Compound  Symmetry  Case  Functional  Result
Al3FeCo2Ni2  I4mm  -  PBEsol  a-axis length 4.047 Å; lattice parameter c 11.16 Å; calculated density 6.761 g cm⁻³; mean nearest-neighbour (NN) spacing 2.437 Å; shortest bond length from Co to its first coordination sphere 2.417 Å; distance from cobalt to the furthest atom in its first coordination sphere 2.862 Å
rock-salt sodium fluoride  -  +1% uniaxial deformation along [110]  PBE  lowest zone-centre optic mode frequency (negative when imaginary) 218.0 cm-1
TaWC₂  P3m1  -1.2% uniaxial deformation along [11̄00]  r²SCAN  DOS near EF (about ±0.2 eV) 0.571 states/eV per atom; mean magnitude of the group velocity on the Fermi surface 3.639 10⁵ m/s; applied uniaxial stress (σ > 0 for tension) -1.265 GPa
Mn4FeGaO7  P63/mmc  -  PBE+U  a-axis length 3.351 Å; lattice parameter c 34.28 Å